Computed values

At the HLE17 level, Mg2SeS (Pmc21) shows a m_e* of 0.29 m0. At the GGA-PBEsol level, potassium indium bromide (K3In2Br5) (I4/mmm) (-3.6% biaxial strain in the (100) plane, other dimensions held) shows a m_e* of 0.28 m0. According to BLYP, barium lanthanum sulfide (Ba2La2S5) (Ima2) has a m_e* of 0.67 m0. According to optB86b-vdW, NaHSe (P21/m) (+0.75% shear strain between [001] and [010]) has a m_e* of 0.27 m0.